With HSE06, we obtain for a neutral Zn vacancy (VZn) (4-fold site) in Sr2Ag4Zn3In (space group P-4m2) (30-atom supercell) a near-Fermi-level density of states (DOS, window half-width ≈ 0.4 eV) of 0.401 states/eV per atom. With mTASK, we obtain for a slab cut parallel to the (100) plane of RbIn4I5 (≈11-Å-thick layer, film plane {310} in the underlying cubic frame, outermost In exchanged for Tl) (remark: doubtful: the run may have ended in a false, metastable or unconverged electronic or spin state) an ionization potential (IP) of 4.43 eV.